Ba₂CaYSe₄ in #10 by r2SCAN+rVV10 (remark: metallic, and in good metals electrons carry most of the heat) -> ratio of bulk modulus to shear modulus 1.68, speed of longitudinal sound waves 4.36 km/s, shear wave velocity 2.51 km/s, mean sound velocity vm 2.79 km/s, ΘD 269 K, minimal lattice thermal conductivity (k_min) 0.55 W m-1 K-1
Th₂CH in #156 by DFT (r2SCAN) -> average partial charge on thorium by Bader partitioning 1.45 e, average partial charge on carbon by Bader partitioning -2.10 e, average partial charge on hydrogen by Bader partitioning -0.81 e
MgPdO₃ in #161 by DFT (r2SCAN) -> energy above the ground-state hull 33 meV/atom, cohesive energy 4.35 eV atom⁻¹, mass density 5.74 g/cm^3
ordered InSb₀.₅P₀.₅ in #8 by r2SCAN+rVV10 -> nearest-neighbour bond length d(In–P) 2.55 Å, nearest-neighbour bond length d(In–Sb) 2.78 Å
Cr₂F₇ in #74 by r2SCAN+U -> shear modulus 26.2 GPa, elastic modulus 62.8 GPa, Poisson ratio (ν) 0.20, mass density 3.27 g/cm^3, bulk modulus 17.6 GPa, universal anisotropy factor AU 5.6
Na3ErSb2Te6 in C2/m by hybrid DFT (HSE06) (remark: 4f levels left out) -> calculated Eg^dir 2.05 eV, calculated band gap in the presence of spin-orbit coupling 1.62 eV, calculated min. direct gap (incl. SOC) 1.91 eV
Nb₃CSe₃ in #11 by DFT (r2SCAN) -> N(EF) 0.34 per eV per atom
K₂H₂Po in #15 by r2SCAN+rVV10 shifted to the HSE06 gap -> long-wavelength index of refraction 1.97, electronic dielectric constant 3.89, refractive index at 589 nm 2.10, long-wavelength Δn 0.042, refractive-index anisotropy at 589 nm 0.058, Abbe number 9.5